amorphous SiO2 with 4.1 OH per nm², band of the Si-O stretch of O bonded to Hf and Si (mixed with the antisymmetric Hf-O stretch of O bonded to Hf and Si; the 2nd highest in wavenumber of 3 such; one mode per cell) at the reacting site after the step O-H* + (O)2HfCl2* → (O)3HfCl* + HCl (earlier: HfCl4 binds at O-H and loses Cl as HCl, then the grafted group loses Cl as HCl to another O-H), 1.5 nm² cell by r2SCAN+rVV10 (remark: not checked against measurements; one small patch, and a learned potential made the glass; the product may have lower forms) => infrared band strength per cell for out-of-plane polarisation 5.9 km/mol
Si(001)-(2×1) slab with the remaining surface sites passivated by hydrogen, band of the Si-H stretch of SiH2 bonded to two Si (the higher in wavenumber of 2 such; one mode per cell) at the reacting site before the step Cl* + H* → HCl(g) (with both atoms from the first of two neighbouring top atoms that aren't dimerised (SiH-Cl and SiH-H); each site atom also has an outer H), 2.4 nm² surface cell by rev-vdW-DF2 (remark: not checked against measurements) => infrared band strength per cell for out-of-plane polarisation 3.1 km/mol
otherwise H-covered 4H-SiC(000-1) with bilayer steps, band of the antisymmetric deformation of SiH3 bonded to Si (2 modes per cell) at the reacting site after the step SiH4(g) → SiH3* + H* (at an atom of a step's edge and the lower terrace's nearest (bare Si and bare C); with very narrow terraces), 2.6 nm² surface cell by DFT (PBEsol) (remark: not checked against measurements; the product may have lower forms; rough, from few k-points) => in-plane infrared intensity Ix + Iy per cell 88 km/mol
β-Si3N4(0001) surface terminated with 6.0 NH2 and 6.0 NH per nm², band of the rock of CH3 bonded to N (the 3rd highest in wavenumber of 4 such; 4 modes per cell) at the reacting site after the step N-H* + HfCp(NMe2)3 → N-Hf(C5H5)(NMe2)2* + HNMe2, 1.5 nm² surface cell by r2SCAN+rVV10 (remark: not checked against measurements; the product may have lower forms) => infrared band strength per cell for out-of-plane polarisation 2.2 km/mol